{"formula": "CaZn2Sb2", "sg": "P-3m1", "xc": "DFT (r2SCAN)", "density [g/cm3]": 5.40, "E_hull (compound itself excluded from the hull) [meV atom⁻¹]": -43}
{"formula": "lithium thiogallate", "sg": "Pna2₁", "xc": "DFT (r2SCAN)", "bulk elastic modulus [GPa]": 47}
{"formula": "Zr5ZnPb3", "sg": "P63/mcm", "case": "(11-20) surface", "xc": "DFT (r2SCAN)", "surface energy γ [J m-2]": 1.49}
{"formula": "CuRbO₂(110) surface", "sg": "Cmcm", "xc": "DFT (r2SCAN)", "ionization energy [eV]": 3.47}
{"formula": "C49-titanium disilicide", "experimental value": "TiSi2 (Fddd): formation enthalpy -42.9 kcal/mol (298 K)", "xc": "DFT (r2SCAN)", "formation enthalpy [eV per atom]": -0.55}
{"formula": "NbV2P", "sg": "P42/n", "case": "no spin", "xc": "DFT (r2SCAN)", "density [g/cm3]": 6.68, "cohesive energy per atom [eV per atom]": 5.48, "density of states at the Fermi level [per eV per atom]": 0.733}
{"formula": "perovskite NbCaO₃", "xc": "DFT-PBEsol", "shear modulus μ [GPa]": 79, "Young's modulus [GPa]": 205}
{"formula": "strontium metaborate(001) surface", "sg": "Pbcn", "xc": "DFT (r2SCAN)", "ionization energy [eV]": 6.18}